First-principles data

With HISS, we obtain for a Fe_i center in m-HfO2 (N↑ − N↓ equivalent to 2 μB at q = 0 and 1 μB at q = -1) (remark: the host also self-traps holes; such values missed their lab check) a full width at half maximum of the emission band at 0 K for hole capture at charge -1 of 0.45 eV.
Calculations on an As_Ga center in β-Ga2O3 (Ga site surrounded by 4 O atoms averaging 1.84 Å away, m_tot(q = +2) = 0 μB, m_tot(q = +1) = 1 μB) with HSE (remark: one charge is never the lowest (negative U); the host also self-traps holes; such values missed their lab check) yield a full width at half maximum of the emission band at 0 K for hole capture at charge +1 of 0.68 eV.
Calculations on V_O–Sc_Hf in ordered Hf0.5Zr0.5O2 (Pc) (at an O site coordinated by 2 Hf and 1 Zr (mean distance 2.11 Å), magnetic moment 0 μB in charge state +1 and 1 μB in charge state 0) with r²SCAN (remark: the host also self-traps holes; such values missed their lab check) yield a full width at half maximum of the emission band at 0 K for hole capture at charge 0 of 0.50 eV.
With HSE, we obtain for a N_O center in alpha-Al2O3 (N↑ − N↓ equivalent to 1 μB at q = +2 and 0 μB at q = +1) (remark: the spin is unsure; such values missed their lab check) a FWHM at 0 K of the luminescence from electron capture by a centre of charge +2 of 0.86 eV.